Simulation summary

Hf2NbC2N (space group P3m1) | DFT (PBEsol) | mass per unit volume: 11.64 g/cc | average nearest-neighbour interatomic distance: 2.242 angstrom | unit-cell parameter a: 3.207 angstrom | length of lattice vector c: 7.816 angstrom | Nb-site bond length averaged over the 6 nearest neighbours: 2.240 angstrom